At the DD-PBE0 on HSE06 geometries level, a W dopant on a Si site in zinc-blende silicon carbide (3C polytype, charge 0, spin 1, about Td symmetry, nucleus: Si with 4 C at 1.88 to 1.89 Å, 6.18 Å from the atom with the most spin, mean of 12 alike) (remark: the isotropic part lacks core polarization) shows an isotropic ²⁹Si hyperfine parameter A_iso of -1.35 MHz and a ²⁹Si anisotropic HFCC A_aniso (A∥ = A_iso + 2A_aniso) of -0.09 MHz.

According to PBEsol on HSE06 geometries, a Sc dopant on a Si site in β-silicon nitride (charge 0, spin 1/2, about Cs symmetry, nucleus: Si with 4 N at 1.71 to 1.74 Å, 1.74 Å from the atom with the most spin, the lower in isotropic coupling's size of 2 such) (remark: the isotropic part lacks core polarization) has an isotropic ²⁹Si hyperfine parameter A_iso of 14.6 MHz and a ²⁹Si anisotropic HFCC A_aniso (A∥ = A_iso + 2A_aniso) of 0.34 MHz.

According to r2SCAN on HSE06 geometries, P on Si's site next to Y on Hf's site in HfSiO4 (I41/amd) (charge +1, spin 1/2, about Cs symmetry, nucleus: Si with 4 O at 1.59 to 1.69 Å, 1.69 Å from the atom with the most spin) (remark: the isotropic part lacks core polarization) has an isotropic ²⁹Si hyperfine parameter A_iso of 22.1 MHz and a ²⁹Si anisotropic HFCC A_aniso (A∥ = A_iso + 2A_aniso) of 0.58 MHz.

At the DFT-HSE06 level, a complex of a substitutional Au atom and Cr at an interstitial site in diamond cubic silicon (Fd-3m) (charge -1, spin 2, about Cs symmetry, nucleus: Si with 4 Si at 2.32 to 2.36 Å, 4.83 Å from the atom with the most spin) (remark: sensitive to the k-mesh; the isotropic part lacks core polarization) shows an isotropic ²⁹Si hyperfine parameter A_iso of -13.7 MHz and a ²⁹Si anisotropic HFCC A_aniso (A∥ = A_iso + 2A_aniso) of -0.74 MHz.

At the DD-PBE0 on HSE06 geometries level, a complex of a Si dopant on an Al site and a Zn dopant on an Al site in w-aluminum nitride (charge +1, spin 1/2, about C1 symmetry, nucleus: Si with 4 N at 1.74 to 1.79 Å, part of the defect, 3.76 Å from the atom with the most spin) (remark: the isotropic part lacks core polarization) shows an isotropic ²⁹Si hyperfine parameter A_iso of 1.42 MHz and a ²⁹Si anisotropic HFCC A_aniso (A∥ = A_iso + 2A_aniso) of -0.23 MHz.

According to DFT-HSE06, a complex of a Sn dopant on a Ge site and a Si monovacancy in zinc-blende Si0.5Ge0.5 (an ordered alloy, charge +1, spin 1/2, about Cs symmetry, nucleus: Si with 4 Ge at 2.39 to 2.42 Å, 6.01 Å from the atom with the most spin, mean of 2 alike) (remark: sensitive to the k-mesh; the isotropic part lacks core polarization) has an isotropic ²⁹Si hyperfine parameter A_iso of -3.57 MHz and a ²⁹Si anisotropic HFCC A_aniso (A∥ = A_iso + 2A_aniso) of -3.27 MHz.

According to r2SCAN on HSE06 geometries, a complex of a Ca dopant on an Y site and a Si dopant on an Y site in cubic yttrium oxide (charge -1, spin 1/2, on the Y site with 6 O at a mean 2.28 Å and the Y site with 6 O at a mean 2.28 Å, about C1 symmetry, nucleus: Si with 4 O at 1.66 to 1.70 Å, part of the defect, 3.75 Å from the atom with the most spin) (remark: this charge is never the stable one; the isotropic part lacks core polarization) has an isotropic ²⁹Si hyperfine parameter A_iso of -21.2 MHz and a ²⁹Si anisotropic HFCC A_aniso (A∥ = A_iso + 2A_aniso) of -0.74 MHz.

According to PBEsol on HSE06 geometries, a complex of a Ga dopant on a Si site and a Ga dopant on a Si site in α-quartz silica (P3_221) (charge -1, spin 1/2, about C1 symmetry, nucleus: Si with 4 O at 1.58 to 1.63 Å, 3.62 Å from the atom with the most spin) (remark: the isotropic part lacks core polarization) has an isotropic ²⁹Si hyperfine parameter A_iso of 2.77 MHz and a ²⁹Si anisotropic HFCC A_aniso (A∥ = A_iso + 2A_aniso) of -0.33 MHz.